baddeleyite-type HfO₂, Ta interstitial (Taᵢ), defect charge -2, electron spin 1/2, point symmetry ~C1 by PBEsol on HSE06 geometries (remark: this charge is never the stable one) → total spin population on the Hf atoms 0.25 electrons, total spin population on the O atoms 0.33 electrons, total spin population on the Ta atoms 0.42 electrons